Simulation summary

formula & system & functional & remark & harmonic normal-mode frequency [cm-1] \\
\hline
OH-terminated α-cristobalite SiO2(101) with 4.9 single Si-OH groups per nm² & gain peak (mostly the O-H stretch of OH bonded to Hf and Si) in the infrared difference spectrum (after less before, reacting groups only, field normal to the surface, 20 cm-1 line width) of the step Hf-O-H* + SiMe3(NMe2) → Hf-O-SiMe3* + HNMe2 (earlier: HfCl4 binds at O-H and loses Cl as HCl, then H2O replaces the grafted group's Cl with OH, releasing HCl (three times)), 1.6 nm² cell & r²SCAN+rVV10 & such values missed their lab check in r2SCAN+rVV10; the product may have lower forms & 3712 \\